Simulation summary

According to LDA, ordered Rb0.8K0.2H [R-3m, #166] (-3% (0001) biaxial strain) has a strain energy of 4.229 meV per atom and an average in-plane stress (σ$_{xx}$ + σ$_{yy}$)/2 (tensile > 0) of -0.965 GPa.
At the HSE06 level, In$_2$Zn$_2$CdO$_6$ [#160] (biaxial ε$_∥$ = +3%, (11$\bar{2}$0) plane) (remark: doubtful: two programs disagree under PBEsol) shows a strain energy of 14.11 meV per atom.
According to PET-OMat-S (machine-learned potential), Au3Sn6BiSb2 [C2/m] (+1.5% uniaxial strain along [001]) has a strain energy of 1.049 meV per atom and a σ (uniaxial, tension positive) of 0.825 GPa.
According to PBEsol, CdThNAs [#166] (under uniaxial strain of +1.5% in the [11$\bar{2}$0] direction) has a strain energy of 1.765 meV per atom and a σ (uniaxial, tension positive) of 1.865 GPa.
At the optB86b-vdW level, massicot (lead(II) oxide) (biaxial ε$_∥$ = +1%, (100) plane) shows a strain energy of 0.901 meV per atom and an average in-plane stress (σ$_{xx}$ + σ$_{yy}$)/2 (tensile > 0) of 0.920 GPa.
According to LDA, Li$_2$K$_2$SeTe [#99] (under uniaxial strain of +1.2% in the [110] direction) has a strain energy of 0.508 meV per atom and a σ (uniaxial, tension positive) of 0.536 GPa.
According to SevenNet-0 (machine-learned potential), AlCdSiN$_3$ [#4] (biaxial ε$_∥$ = +1.5%, (100) plane) has a strain energy of 5.309 meV per atom and an average in-plane stress (σ$_{xx}$ + σ$_{yy}$)/2 (tensile > 0) of 4.863 GPa.
At the PET-MAD-S 1.6 (machine-learned potential) level, magnesium boron nitride (Mg$_3$BN$_3$) [#123] (biaxial ε$_∥$ = -1%, (001) plane) shows a strain energy of 1.982 meV per atom and an average in-plane stress (σ$_{xx}$ + σ$_{yy}$)/2 (tensile > 0) of -3.036 GPa.
According to LDA, w-BN [P63mc] (+1.12% shear strain between [1-100] and [11-20]) has a strain energy of 0.951 meV per atom and a shear stress σ$_s$ of 4.718 GPa.
According to r²SCAN, Ga$_2$In$_3$P$_2$Sb$_3$ [#5] (biaxial ε$_∥$ = -0.8%, (010) plane) has a strain energy of 0.988 meV per atom and an average in-plane stress (σ$_{xx}$ + σ$_{yy}$)/2 (tensile > 0) of -0.701 GPa.
According to r2SCAN+rVV10, Mo$_3$WSe$_8$ [#187] (under uniaxial strain of -1.5% in the [11$\bar{2}$0] direction) has a strain energy of 2.695 meV per atom and a σ (uniaxial, tension positive) of -2.833 GPa.
At the HISS level, Mn3Co4Ge [I4/mmm] (+1.6% biaxial strain in the (100) plane) (remark: doubtful) shows a strain energy of 3.971 meV per atom and an average in-plane stress (σ$_{xx}$ + σ$_{yy}$)/2 (tensile > 0) of 2.762 GPa.